Calculated properties

hydroxylated anatase TiO2(001), with 4.7 terminal OH per nm², surface Ti atom (bonded to 6 O; 1.5 Å below the adsorbate-free surface's top heavy atom) beside reacted NF3 (split into NO (with O from the slab, with no bond to the surface) and 3 × F (on Ti)), coverage 0.78 per nm²; r²SCAN ΔSCF on r²SCAN+rVV10 geometries (remark: its lab check passed, but had no case like this; the real surface's full reconstruction is left out; its calibration, in a metal, may not carry over; other products may be lower; less sure for a transition metal in a compound); binding energy Eb of the titanium 2p3/2 level with respect to the vacuum level of the surface without adsorbates (calibrated to one measured line) 463.45 eV
bare TiN(100), surface Ti atom (bonded to 5 N, and to O of the adsorbate; 0.1 Å above the adsorbate-free surface's top heavy atom) beside reacted SOCl2 (split into OS (on Ti) and 2 × Cl (on Ti)), coverage 0.86 per nm²; PBEsol ΔSCF on r²SCAN+rVV10 geometries (remark: its lab check passed, but had no case like this; its calibration, in a metal, may not carry over; other products may be lower); Ti 2p3/2 BE (vs. EF, one-point calibration to experiment) 455.26 eV
bare TiSi2 (001) substrate (C54 phase), surface Ti atom (bonded to 8 Si, and to N of the adsorbate; 0.1 Å above the adsorbate-free surface's top heavy atom; one of 2 alike) beside reacted TiCp(NMe2)3 (split into C6H18N3Ti (on Si and Ti) and C5H5 (on Ti)), adsorbate coverage of 0.64 per nm²; PBEsol ΔSCF on r²SCAN+rVV10 geometries (remark: its lab check passed, but had no case like this; the thin slab distorts; the surface is metastable, as it has a lower form; its calibration, in a metal, may not carry over; other products may be lower); Ti 2p3/2 BE (vs. EF, one-point calibration to experiment) 454.04 eV
pristine AlN(10-10), Ti atom (in Cl3Ti; bonded to 3 Cl, and to 2 N of the surface) of the adsorbed product of the step TiCl4 → TiCl3* + Cl*, adsorbate coverage of 1.08 per nm²; PBEsol ΔSCF on r²SCAN+rVV10 geometries (remark: its lab check passed, but had no case like this; its calibration, in a metal, may not carry over; the product may have lower forms; less sure, as electrons probably drifted into a level that the hole pulls down; less sure for a transition metal in a compound); binding energy Eb of the titanium 2p3/2 level with respect to the vacuum level of the surface without adsorbates (calibrated to one measured line) 461.38 eV